DFT results

formula  system  functional  W 5d character of the added electron's orbital in the geometry-optimised anion [%]  Cl 3p character of the added electron's orbital in the geometry-optimised anion [%]  excess-electron orbital RMS radius (optimised anion) [angstrom]
gaseous WH2Cl3  name: trichlorodihydridotungsten  ωB97M-V//ωB97X-D3(BJ)  76  21  1.6